Pb$_{2}$ZrTiO$_{6}$ (space group Imm2), +2.25% [001]/[010] shear strain
functional: r²SCAN
calculated smallest valence-to-conduction band gap at the same k-point: 3.199 eV